First-principles data

NaGaGeS4 (space group I-4), Fe substitutional on Ge (FeGe), site fraction 1/4 by r2SCAN → net μ_spin per cell 4 μ_B, largest atomic spin magnetic moment 3.133 μ_B
Fr2AsCl5 (space group I4mm), neutral missing Cl atom (VCl) (site 1 of 2), simulation box of 32 atoms by PBEsol → net μ_spin per cell 1 μ_B, largest atomic spin magnetic moment 0.454 μ_B